Calculated properties

According to r²SCAN+U+rVV10, Br<sub>2</sub>Cl<sub>4</sub>MoTl (C2, No. 5) has a formation energy per atom of -0.98 eV atom⁻¹. At the a fit to the RPA's screening (on r²SCAN's bands) level, ZnAl2S4 (Fd-3m) shows a screening parameter μ of 1.31 Å⁻¹. According to r2SCAN, MoGa2 (Fddd) has a theoretical density of 8.59 g/cc, a cohesive energy (E<sub>coh</sub>) of 3.86 eV atom⁻¹ and a DOS at E<sub>F</sub> of 0.421 per eV per atom. At the r²SCAN+U level, F<sub>12</sub>NaNi<sub>3</sub> (R-3, No. 148) shows a formation energy per atom of -1.79 eV atom⁻¹. According to PBE, CsO<sub>6</sub>ScSe<sub>2</sub> (R-3m, No. 166) has a formation energy per atom of -1.74 eV atom⁻¹. According to r²SCAN+rVV10, LiO<sub>3</sub>V (Cmce, No. 64) has a formation energy per atom of -2.53 eV atom⁻¹. According to HSE06, GeO<sub>5</sub>SrTi (C2/c, No. 15) has a calculated E<sub>gap</sub> of 4.44 eV. At the PBE0 level, CaF<sub>6</sub>Th (Fm-3m, No. 225) shows a calculated minimum direct band gap of 9.90 eV, a theoretical density of 3.53 g/cc and an E<sub>hull</sub> (compound itself excluded from the hull) of 49 meV per atom. At the r²SCAN+rVV10 level, B<sub>2</sub>BiEuO<sub>6</sub> (R-3, No. 148) shows a formation energy per atom of -2.51 eV atom⁻¹. According to PBE, TbSF (P4/nmm) has a bulk modulus K of 106 GPa. According to r²SCAN+rVV10, NiO<sub>2</sub>Rb (C2/m, No. 12) has a volume per atom of 18.8 Å³/atom. According to r2SCAN, Mg2Ni3O8 (C2/m) (no spin) has a formation energy per atom of -1.56 eV atom⁻¹. According to r2SCAN, LaOF (P-62m) has a theoretical density of 6.60 g/cc and a cohesive energy (E<sub>coh</sub>) of 6.58 eV atom⁻¹. In experiments on LaOF (phase not stated), the density is 6.02 g/cm³. According to r²SCAN+rVV10, Ba<sub>2</sub>CuO<sub>4</sub>Pd (Amm2, No. 38) has a largest site-resolved magnetic moment of 0.49 μB, a magnetization of 0.00 T and an E(lowest non-FM order) − E(FM) of -84 meV per magnetic atom. According to PBE, Cl<sub>3</sub>CuRb (Pbcn, No. 60) has a theoretical density of 2.98 g/cc, an E<sub>hull</sub> (compound itself excluded from the hull) of 19 meV per atom and a cohesive energy (E<sub>coh</sub>) of 2.86 eV atom⁻¹. According to r²SCAN with independent particles and HSE06's gap, at 589 nm, Hg<sub>2</sub>I<sub>6</sub>Pt (P-1, No. 2) (gap: HSE06, wavelength: 589, thickness: 500) has a n at 589 nm (for ħω < direct E<sub>g</sub>) of 2.89 and a Δn at 589 nm (for hν < direct E<sub>g</sub>) of 0.430. According to HSE06, BrCuHgTe (Pmma, No. 51) has a calculated minimum direct band gap of 1.86 eV. According to r2SCAN, AsMnTl (I4/mmm, No. 139) has a largest site-resolved magnetic moment of 3.87 μB, a magnetization of 0.00 T, an absolute spin polarisation at the Fermi level of 0.0 % and an E(lowest non-FM order) − E(FM) of -378 meV per magnetic atom. At the r2SCAN level, LiPbRh<sub>2</sub> (Fm-3m, No. 225) shows a volume per atom of 15.4 Å³/atom. At the r²SCAN+rVV10 level, TlSe (Fm-3m) shows a theoretical density of 8.85 g/cc, an E<sub>hull</sub> (compound itself excluded from the hull) of 30 meV per atom, a cohesive energy (E<sub>coh</sub>) of 2.87 eV atom⁻¹ and a DOS at E<sub>F</sub> of 0.54 per eV per atom. Measurements on TlSe (tetragonal, I4/mcm) find a density of 8.2 g/cm³. At the r²SCAN+rVV10 level, EuS<sub>3</sub> (Aea2, No. 41) (remark: the magnetic order is undecided) shows a largest site-resolved magnetic moment of 6.78 μB, a magnetization of 0.89 T, an absolute spin polarisation at the Fermi level of 100 % and an E(lowest non-FM order) − E(FM) of 4 meV per magnetic atom. According to PBE, CrGdO<sub>4</sub> zircon has a formation energy per atom of -2.61 eV atom⁻¹. At the r²SCAN+U level, BaCoO<sub>6</sub>W (P312, No. 149) shows a net magnetization of 0.00 μ_B/atom. According to r2SCAN, K3InP2 (Ibam) has a theoretical density of 2.58 g/cc, an E<sub>hull</sub> (compound itself excluded from the hull) of -23 meV per atom and a cohesive energy (E<sub>coh</sub>) of 2.49 eV atom⁻¹. As measured, it has a density of 2.58 g/cm³ (orthorhombic, X-ray density).